Simulation summary

[r2SCAN+rVV10] bare Mo(110) slab, Cl atom (bonded to 3 Mo of the surface) of the adsorbed product of the step MoOCl4 → MoOCl3* + Cl*, 0.89 nm⁻² coverage (remark: the product may have lower forms): minimum Cl–Mo bond distance to the substrate = 2.51 Å, longest adsorbate–surface Cl–Mo bond = 2.58 Å, vertical offset Δz from the highest non-H atom of the pre-adsorption surface = 1.9 Å